| compound | space group | case | functional | remark | result |
|---|---|---|---|---|---|
| HfPtPd2 | - | slab cut parallel to the (100) plane, about 10 Å thick ({110} on the underlying tetragonal axes), with Ag for the outermost Pd | HISS | doubtful: this k-mesh is coarse for a metal | work function 4.3 eV |
| monoclinic Al2S2ClBr | Cm, No. 8 | neutral V_Br center, 36-atom cell | LDA | - | net spin moment of the cell 1 μB; largest spin moment on one atom 0.226 μB |
| cubic Cu3N | - | Cr_Cu center, 1 in 24 | r2SCAN+rVV10 | doubtful: the moment doesn't fit the electron count, so bands are partly filled on this k-mesh | net spin moment of the cell 4.758 μB; largest spin moment on one atom 3.207 μB |
| trigonal MgLaNi2As2 | P-3m1, No. 164 | (10-10) surface plane, 10.7 Å film | PBEsol | - | surface energy 1.5 J/m² |
| hexagonal WO3 | P6/mmm, No. 191 | Ag_W center, 16.7% Ag | HSE06 | doubtful: a hybrid seldom loses a moment, so this one has probably kept a false state from its start | calculated gap between filled and empty levels 0.000 eV; net spin moment of the cell 0.000 μB; largest spin moment on one atom 0.167 μB |
| orthorhombic HfZrNi2GaSb | Fdd2, No. 43 | - | HSE06 | - | volume 18 Å³ per atom |
| tetragonal SrCa3Zn2 | P4mm, No. 99 | - | r²SCAN | - | density of states within about 0.4 eV of the Fermi level 0.778 states/eV per atom |
| monoclinic Hf3C2O | C2/m, No. 12 | - | MACE-MPA-0 (machine-learned potential) | - | volume 12 Å³ per atom |
| rhombohedral Rh3Te8 | R-3, No. 148 | Br_Te center (4-fold site), 1 in 24 | PBEsol | - | density of states within about 0.4 eV of the Fermi level 0.361 states/eV per atom |
| Sn3TeSe3 | P21/m | neutral Se-on-Sn antisite (next to 4 Se and 2 Te), 28-atom cell | rev-vdW-DF2 | - | density of states within about 0.4 eV of the Fermi level 0.409 states/eV per atom |
| tetragonal Ti2NiZn5 | I4/mmm, No. 139 | (100) surface plane, 5.7 Å film | r²SCAN | - | surface energy 1.6 J/m² |
| Al2InGaSe2S2 | Cm | - | PET-MAD-S 1.6+D3(BJ) (machine-learned potential) | doubtful: the cell and its end members may not have kept one structure | energy of mixing from In3GaSe2S2 and Al3GaSe2S2 in the Cm structure 0.512 meV/atom |